Calculated properties

Formula  Symmetry  System  Theory  Result
strontium monoselenide  Pm-3m  lattice fixed to that of BaSe  WC  hole mass (harmonic mean over directions) 0.386 m_e
FeRh4AuGa2  P4/mmm  on the lattice of FeRh4CuGa2  MGGAC  density of states within about 0.2 eV of the Fermi level 0.454 states/eV per atom; spin polarisation near the Fermi level -58.29 %; largest spin moment on one atom 3.410 μB